Computed values

At the PBEsol level, a neutral Ta-on-vanadium antisite (Ta_V) in cubic Fe4VTa [#216] (vs. pure elements, 24 atoms/cell) (remark: doubtful) shows a defect formation enthalpy ΔHf of -0.43 eV.